First-principles data

| Crystal | Symmetry | System | Method | Remark | E_form [eV] |
|---|---|---|---|---|---|
| MoZrSeTe3 | P3m1 | neutral molybdenum vacancy (V_Mo), 24-atom cell, from the pure elements | optB86b-vdW | doubtful: it includes the strain energy of another functional's geometry | 2.95 |
| In7As2Sb5 | C2/m | neutral In vacancy (site 1 of 4), 42-atom cell, from the pure elements | DFT (r2SCAN) | doubtful | 0.58 |
| Al3Zn4La2Si | P-4m2 | neutral silicon vacancy (V_Si), 40-atom cell, from the pure elements | hybrid DFT (HSE06) | doubtful: it includes the strain energy of another functional's geometry | 0.96 |
| Zn3Cd4S6Se | R3m | neutral cadmium vacancy (V_Cd) (site 2 of 4), 42-atom cell, from the pure elements | GAM | doubtful: it includes the strain energy of another functional's geometry | 3.37 |
| TeS | P212121 | neutral sulfur-on-tellurium antisite defect (S_Te) (site 1 of 2), 32-atom cell, S-rich | HSE06+D3(BJ) | doubtful: it includes the strain energy of another functional's geometry | 0.01 |
| AlGa5P2Sb4 | P1 | neutral phosphorus-on-antimony antisite defect (P_Sb) (next to 4 Ga), 24-atom cell, from the pure elements | DFT (LDA) | doubtful: it includes the strain energy of another functional's geometry | -0.10 |
| SnAlGa6 | P4/mmm | neutral gallium-on-tin antisite defect (Ga_Sn), 32-atom cell, from the pure elements | DFT (LDA) | - | -0.16 |
| ordered Ta0.5Nb0.5W3 | Cmmm | neutral niobium vacancy (V_Nb), 32-atom cell, from the pure elements | PET-OMat-S (machine-learned potential) | - | 4.47 |
| ordered InP0.5Sb0.5 | Pm | neutral antimony vacancy (V_Sb) (site 2 of 3), 24-atom cell, from the pure elements | PET-OMAD-S (machine-learned potential) | - | 2.01 |
| ordered TaMoS1.5Se2.5 | P3m1 | neutral selenium vacancy (V_Se) (site 1 of 5), 48-atom cell, from the pure elements | rVV10 | - | 2.92 |
| PdZr3Hf3Sb2 | P31m | neutral hafnium vacancy (V_Hf), 27-atom cell, from the pure elements | hybrid DFT (HSE06) | doubtful: it includes the strain energy of another functional's geometry | 2.65 |
| ordered HfSSe0.5Te0.5 | P1 | neutral lithium interstitial defect (Li_i), 24-atom cell, from the pure elements | HSE06+D3(BJ) | doubtful: it includes the strain energy of another functional's geometry | -1.67 |
| NaBa3IrO6 | R-3c | neutral Ba vacancy, 44-atom cell, from the pure elements | vdW-DF2 | doubtful: it includes the strain energy of another functional's geometry | 6.11 |
| AlBa3N3 | P63/m | neutral aluminum vacancy (V_Al), 42-atom cell, from the pure elements | MS0 | doubtful: it includes the strain energy of another functional's geometry | 5.02 |
| CrTi4N5 | R-3m | neutral titanium vacancy (V_Ti) (site 1 of 2), 40-atom cell, from the pure elements | DFT (PBEsol) | - | 3.71 |
| Bi2RuZr6 | P31m | neutral ruthenium-on-bismuth antisite defect (Ru_Bi), 27-atom cell, from the pure elements | SevenNet-l3i5 (machine-learned potential) | - | 0.68 |
| Ti6Bi2As | P31m | neutral As-on-Bi antisite, 27-atom cell, from the pure elements | PET-OMat-S (machine-learned potential) | - | -1.61 |
| Sr5Ga2Sn | Fmmm | neutral Sn vacancy, 32-atom cell, from the pure elements | hybrid DFT (HSE06) | doubtful: it includes the strain energy of another functional's geometry | 2.43 |
| Si8C7Ge | Amm2 | neutral carbon vacancy (V_C) (site 2 of 4), 32-atom cell, from the pure elements | DFT (PBEsol) | - | 3.84 |
| Sn3Pb4S4Se3 | Cm | neutral sulfur vacancy (V_S) (site 4 of 4), 42-atom cell, from the pure elements | rev-vdW-DF2 | doubtful: it includes the strain energy of another functional's geometry | 2.43 |
| ScAg2Sb | P4/mmm | neutral Sb-on-Sc antisite, 32-atom cell, from the pure elements | hybrid DFT (HSE06) | doubtful: it includes the strain energy of another functional's geometry | 3.58 |
| In3NP2 | P3m1 | neutral indium vacancy (V_In) (site 4 of 6), 36-atom cell, from the pure elements | vdW-DF | doubtful: it includes the strain energy of another functional's geometry | 1.90 |
| Zn2NiFe | P4mm | neutral iron vacancy (V_Fe), 32-atom cell, from the pure elements | MACE-MPA-0 (machine-learned potential) | - | 1.09 |
| Ru2WNbO8 | Pmmm | neutral ruthenium vacancy (V_Ru) (site 2 of 2), 36-atom cell, from the pure elements | DFT (LDA) | doubtful: it includes the strain energy of another functional's geometry | 1.56 |
| Zn4NbTi | F-43m | neutral boron interstitial defect (B_i), 24-atom cell, from the pure elements | PET-OMAD-S (machine-learned potential) | - | 1.25 |
| W2AgYO8 | C2/m | neutral oxygen vacancy (V_O) (site 3 of 5), 24-atom cell, from the pure elements | DFT (PBEsol) | - | 4.80 |
| Co6VGe | P4/mmm | neutral vanadium vacancy (Vac_V), 32-atom cell, from the pure elements | DFT (PBEsol) | doubtful | 3.16 |
| PtRu5 | P-62m | neutral ruthenium vacancy (V_Ru) (next to 3 Pt and 9 Ru), 36-atom cell, Ru-rich | DFT (PBEsol) | - | 2.61 |
| Sn4Au3AgLa2 | P-4m2 | neutral gold vacancy (V_Au) (5-fold site), 30-atom cell, from the pure elements | DFT (r2SCAN) | - | 0.87 |
| Al7P4Sb3 | R3 | neutral Sb vacancy, 42-atom cell, from the pure elements | MS-B86bl | doubtful: it includes the strain energy of another functional's geometry | 3.40 |
| HgCd5S3Se3 | Cm | neutral mercury-on-cadmium antisite defect (Hg_Cd) (site 2 of 5), 36-atom cell, from the pure elements | hybrid DFT (HSE06) | - | 1.05 |
| Y2PtAg | P4/mmm | neutral Y-on-Pt antisite, 32-atom cell, from the pure elements | PET-OMat-S (machine-learned potential) | - | 3.35 |